First-principles data

At the MN12-L level, IrAgCu₂Al₄ (P3m1, #156) (-0.8% strain applied along the [0001] axis) shows a DOS near EF (about ±0.2 eV) of 0.225 states/eV per atom.

At the r²SCAN level, CoNi5 (P-62m) (+2% biaxial strain in the (0001) plane, other dimensions held) shows a DOS near EF (about ±0.2 eV) of 1.422 states/eV per atom, a degree of spin polarisation around EF of -79.23 %, a maximum spin magnetic moment on a single atom of 2.068 Bohr magnetons, a strain energy of 12.25 meV atom⁻¹ and a ⟨σ∥⟩ (tension positive) of 9.191 GPa.